Calculations on the reaction MoCp(CO)2(NO)* → Mo(cyclo[CCHCHCHCH])(CO)2(NO)* + H* on Mo(110) precovered with 4.6 H per nm² (1.75 nm² cell) with harmonic transition-state theory on r2SCAN+rVV10//rev-vdW-DF2 (remark: the same calculation in rev-vdW-DF2 missed its lab check on clean surfaces' barriers; the barrier may be too high, as the path starts above the reactants' lowest state; may be too fast, as any rise to the separated fragments isn't counted) yield a decadic logarithm of the forward rate coefficient in s⁻¹ at 200 °C of -1.6, a decadic logarithm of the forward rate coefficient in s⁻¹ at 300 °C of 1.1, a decadic logarithm of the forward rate coefficient in s⁻¹ at 400 °C of 3.0 and a log10 γ (reaction probability per gas-phase collision with the surface, no blocking by the layer, 300 °C) of 0.0. With harmonic transition-state theory on rev-vdW-DF2, we obtain for N2* dissociation to 2 N* on NH/Ru(0001) at a coverage of 9.8 NH/nm² (1.02 nm² cell) (remark: this method missed its lab check on clean surfaces' barriers; the layer rearranges into a higher form than its reference, and a lower one may exist; the barrier may be too high, as the path starts above the reactants' lowest state) a decadic logarithm of the forward rate coefficient in s⁻¹ at 200 °C of -14.0, a decadic logarithm of the forward rate coefficient in s⁻¹ at 300 °C of -9.5 and a decadic logarithm of the forward rate coefficient in s⁻¹ at 400 °C of -6.3. With harmonic transition-state theory on r2SCAN+rVV10//rev-vdW-DF2, we obtain for C2H5* → CH3* + CH2* on Rh(111) (remark: the same calculation in rev-vdW-DF2 missed its lab check on barriers; the slab's lower magnetic state isn't used) a decadic logarithm of the forward rate coefficient in s⁻¹ at 200 °C of 3.5, a decadic logarithm of the forward rate coefficient in s⁻¹ at 300 °C of 5.2, a decadic logarithm of the forward rate coefficient in s⁻¹ at 400 °C of 6.3 and a base-10 logarithm of the per-site reverse rate constant in s⁻¹ at 300 °C and unit coverages of 3.2.